First-principles data

compound & space group & case & method & out-of-plane strain ε$_{⊥}$ for the (001) orientation [%] \\
\hline
Al$_{3}$Mn$_{4}$Si & P4/mmm & (001)-plane biaxial strain: +1.5% & GGA-PBEsol & -2.372 \\